Simulation summary

At the r2SCAN level, the Ga<sub>2</sub>CuTi(1 0 0) surface [P4/mmm] (outermost layer CuGa, subsurface TiGa) shows a work function of 4.28 eV.

According to r2SCAN, the AuNb(1 1 1) surface [Cmme] (outermost layer Nb, subsurface Au) has a surface energy of 1.75 J/m².